At the r2SCAN level, a Ga atom (bonded to 5 O; 3.94 Å from the defect) at interstitial H (charge -1; as a hydroxyl; nearest metals Ga at 2.4 Å, Zn at 2.6 Å, In at 2.6 Å, Ga at 3.0 Å and Ga at 3.1 Å) in InGaZnO₄ in a low-density amorphous state at 4.75 g/cm³ (remark: such values missed their lab check; a learned potential made the glass; metals trap two of the electrons, and in HSE06 such forms are almost never as stable as charge +1; includes a lasting rearrangement of the glass) shows a gallium-71 quadrupolar coupling C_Q of -8.3 MHz and an EFG asymmetry parameter η of 0.59.